## Ge7 Si5 (Cm), Si-site In (In_{Si}) (site 5 of 5), In doping level: 10%
rSCAN results
calculated energy separation between the highest filled and lowest empty states: 0.000 eV

## Ga1 Ge2 Sb1 Se1 Te4 (P3m1), Sb-site Sn (Sn_{Sb}), 1 of 4 replaced
DFT (LDA) results
calculated energy separation between the highest filled and lowest empty states: 0.000 eV